Simulation summary

## trigonal ordered Zr<sub>0.5</sub>Ti<sub>0.25</sub>Hf<sub>0.25</sub>N (space group P3m1)
r2SCAN+SOC results
mean density of states in a window of roughly ±0.2 eV centred on E<sub>F</sub>: 0.284 states/eV per atom

## tetragonal Sc<sub>2</sub>ZnAl (space group P4/mmm), +1% biaxial strain in the (110) plane
DFT (LDA) results
mean density of states in a window of roughly ±0.2 eV centred on E<sub>F</sub>: 0.667 states/eV per atom
mean Fermi velocity ⟨v<sub>F</sub>⟩: 3.335 10⁵ m/s

## hexagonal Sc<sub>2</sub>SbBi (space group P6<sub>3</sub>/mmc), at 4 GPa
DFT (LDA) results
mean density of states in a window of roughly ±0.2 eV centred on E<sub>F</sub>: 0.236 states/eV per atom

## hexagonal BAs (space group P6<sub>3</sub>/mmc)
DFT (LDA) results
mean density of states in a window of roughly ±0.2 eV centred on E<sub>F</sub>: 0.310 states/eV per atom
mean Fermi velocity ⟨v<sub>F</sub>⟩: 11.44 10⁵ m/s
E − E<sub>ZB</sub>: 977.4 meV/atom

## tetragonal ordered Zr<sub>2</sub>Ge<sub>0.5</sub>Si<sub>0.5</sub> (space group I422)
DFT (LDA) results
mean density of states in a window of roughly ±0.2 eV centred on E<sub>F</sub>: 0.517 states/eV per atom

## tetragonal TiNbAs (space group P4/nmm)
MS-PBEl results
mean density of states in a window of roughly ±0.2 eV centred on E<sub>F</sub>: 0.633 states/eV per atom

## CoZn3 (space group I4/mmm)
WC results
mean density of states in a window of roughly ±0.2 eV centred on E<sub>F</sub>: 0.552 states/eV per atom
mean Fermi velocity ⟨v<sub>F</sub>⟩: 3.714 10⁵ m/s

## orthorhombic CaLaAuNi (space group Amm2), on the lattice of CaLaIrNi
r2SCAN+rVV10 results
mean density of states in a window of roughly ±0.2 eV centred on E<sub>F</sub>: 0.710 states/eV per atom
mean Fermi velocity ⟨v<sub>F</sub>⟩: 3.696 10⁵ m/s

## Bi2O2Te (space group I4/mmm), -0.8% biaxial strain in the (110) plane
MN12-L results
mean density of states in a window of roughly ±0.2 eV centred on E<sub>F</sub>: 0.035 states/eV per atom

## tetragonal ZrNi<sub>6</sub>Al (space group P4/mmm), -1.5% biaxial strain in the (110) plane
DFT (LDA) results
mean density of states in a window of roughly ±0.2 eV centred on E<sub>F</sub>: 0.716 states/eV per atom

## orthorhombic PdAg (space group Pmmn)
r2SCAN-L results
mean density of states in a window of roughly ±0.2 eV centred on E<sub>F</sub>: 0.566 states/eV per atom

## L10 AuCu (space group P4/mmm), -1.6% uniaxial strain along [001]
N12 results
mean density of states in a window of roughly ±0.2 eV centred on E<sub>F</sub>: 0.289 states/eV per atom